At the a mean-field microkinetic model on optB88-vdW//rev-vdW-DF2 (worse than guessing on published processes) level, rhodium thermal ALD on Rh(111), precursor Rh(CH$_2$CHCH$_2$)(CO)$_2$, second reactant O$_2$, third reactant H$_2$ (doses: 10 Pa for 2 s then 100 Pa for 10 s then 100 Pa for 10 s, with 5 s purges) (remark: this model missed its lab check; depends on steps whose barriers are unknown; the model has no sink for the precursor's carbon, so any that stays limits growth; no sign that the precursor is stable) shows an upper edge of the ALD window within the scanned range of 50 to 400 °C of 225 °C.